Calculated properties

According to SevenNet-l3i5 (machine-learned potential), AlBaSiF (P4/nmm) has a shear modulus (Hill average) of 18.57 GPa, a Young's modulus (Hill average) of 49.49 GPa, an elastic constant C11 of 79.78 GPa, an elastic constant C12 of 35.70 GPa, an elastic constant C13 of 38.70 GPa and an elastic constant C33 of 61.03 GPa.
According to r2SCAN+SOC, a neutral native Sn interstitial in Sn3Pd4LaBa2 (P-4m2) (30-atom supercell) has a density of states within about 0.4 eV of the Fermi level of 0.544 states/eV per atom.
Experimentally, undoped SnSrO3 (perovskite, Pnma) has an optical gap of 4.06 eV. According to HISS+SOC, a Se-on-Sn substitution in SnSrO3 (Imma) (on 1 of 6 sublattice sites) has a calculated widest gap near the Fermi level of 3.324 eV and a calculated gap between filled and empty levels of 3.324 eV.
According to PBEsol, a (110) film of MgLaNiAl (about 8 Å thick (on the ordered crystal's own axes), with Tl for the outermost Al) has a work function of 4.01 eV.
At the SevenNet-l3i5 (machine-learned potential) level, MoNb4 (I4/m) shows a volume of 17.9 Å³/atom.
According to r2SCAN+rVV10, juangodoyite Na2CuC2O6 (P21/c) has a largest spin moment on one atom of 0.668 μB.
At the LDA level, a neutral Sb monovacancy (site 8 of 8) in Ga3InSb4 (R3m) (48-atom cell, chemical potentials of the pure elements) (remark: doubtful: it includes the strain energy of another functional's geometry) shows a defect formation energy of 3.25 eV.
At the r2SCAN+D3(BJ) level, VS2 (Cmce) shows a density of states within about 0.4 eV of the Fermi level of 0.270 states/eV per atom, a spin polarisation near the Fermi level of -55.82 % and a largest spin moment on one atom of 1.002 μB.
According to PET-OMat-S (machine-learned potential), MnK2Cl4Br2 (I4/mmm) has a lowest optical phonon at the zone centre (negative if imaginary) of -25.20 cm⁻¹.
At the PBEsol level, Zr substituting for Hf in Hf2VRh5 (Pbam) (1 in 8) shows a density of states within about 0.4 eV of the Fermi level of 0.758 states/eV per atom.
According to r²SCAN, Al2CuIr2CrZr2 (P-4m2) has a density of states within about 0.4 eV of the Fermi level of 0.313 states/eV per atom, a spin polarisation near the Fermi level of 51.25 % and a largest spin moment on one atom of 3.315 μB.
According to HSE06, a Sc-on-Nb substitution in Cr3Si-type AlNb3 (on 1 of 24 sublattice sites) has a density of states within about 0.4 eV of the Fermi level of 0.808 states/eV per atom.
According to r²SCAN, a (110) slab of Pt2YCa (P4/mmm) (4.9 Å slab) has a density of states within about 0.2 eV of the Fermi level of 0.486 states/eV per atom.
According to PET-OMat-S (machine-learned potential), La3Y3PSb5 (P1) has a bulk modulus of 56 GPa.
At the WC level, the (10-10) surface of ScPdGa (P-62m) (18.9 Å film) shows a calculated band gap of 0.00 eV.
At the r2SCAN+D3(BJ)-ATM level, Ge substituting for Ga (site 2 of 3) in InGa6As7 (Imm2) (1 in 12) (remark: doubtful) shows a substitution energy of 1.59 eV.